formula & symmetry & system & functional & remark & result \\
\hline
ordered Cd0.4Hg0.4Zn0.2S & R3m & - & r2SCAN+D3(BJ)-ATM+SOC & - & mean electron effective mass 0.09 m_e \\
Ag4Al & C2/m & - & PBEsol & - & formation energy -0.08 eV/atom \\
In6P3Sb2As & C2/m & - & PBEsol & - & density of states within about 0.4 eV of the Fermi level 0.445 states/eV per atom; highest zone-centre vibration of the computed cell 244.9 cm⁻¹; energy of mixing from In2PSb and In2PAs in the C2/m structure 7.649 meV/atom \\
BaCa4Mg & P4/mmm & - & MACE-MPA-0 (machine-learned potential) & - & volume 41.7 Å³/atom \\
ScIn2AlN4 & R-3m & +2.4% biaxial strain in the (0001) plane & vdW-DF-cx & - & energy relative to the unstrained cell 17.41 meV/atom; mean in-plane stress, positive in tension 9.730 GPa \\
HgGaAlS3Se & P1 & -2% biaxial strain in the (010) plane & PBEsol & - & energy relative to the unstrained cell 4.529 meV/atom; mean in-plane stress, positive in tension -1.602 GPa \\
AgInGeSe4 & I-4 & +1.5% uniaxial strain along [001], other dimensions held & HSE06 & without LO-TO splitting & highest zone-center phonon frequency 278 cm-1 \\
Sr6SnO8 & Fm-3m & - & mTASK & - & hole mass (harmonic mean over directions) 1.312 m_e \\
ordered Mg0.25Cd0.25Zn0.5O & I-4m2 & - & r2SCAN & - & lattice constant a 4.437 Å; lattice constant c 8.673 Å; density 6.448 g/cm³; mean distance to the nearest neighbour 2.114 Å; shortest distance from Cd to its first shell of neighbours 2.218 Å; longest distance from Cd to its first shell of neighbours 2.313 Å \\
Y3TaSe7 & Cmcm & - & MACE-MPA-0 (machine-learned potential) & - & shear modulus (Hill average) 13.71 GPa; Young's modulus (Hill average) 37.82 GPa; Poisson's ratio (Hill average) 0.380; longitudinal speed of sound in a polycrystal 3.515 km/s; transverse speed of sound in a polycrystal 1.548 km/s; elastic Debye temperature 174.7 K \\
Li3InMn4Sn4 & I4mm & - & rev-vdW-DF2 & - & net magnetic moment 1.08 μB/atom \\
ZnHfN2 & P3m1 & - & r2SCAN & - & lattice constant a 3.239 Å; lattice constant c 5.280 Å; density 9.411 g/cm³; mean distance to the nearest neighbour 2.029 Å; shortest distance from Zn to another atom 1.934 Å \\
ordered Sr0.5Ca0.5Bi2O4 & Cm & +1.2% biaxial strain in the (100) plane & HISS & - & calculated band gap 4.22 eV \\
La2PdCuGe2 & P-6m2 & - & MACE-MPA-0 (machine-learned potential) & - & volume 23.2 Å³/atom \\
HfTa2 & P-62m & - & r2SCAN+rVV10 & - & calculated band gap 0.00 eV \\
MoW2Ru9 & P-3m1 & - & PBEsol & - & volume 13.9 Å³/atom \\